Simulation summary

compound	symmetry	system	functional	result
InBN2	P3m1	-	LAK	atomic volume 10.9 Å³ per atom
N3 Nb2 Ta1	Cm, #8	biaxially strained by +3% in the (001) plane	GGA-PBE	maximum distance from N to its first-shell neighbors 2.306 Å; strain component in the direction normal to (001) -1.653 %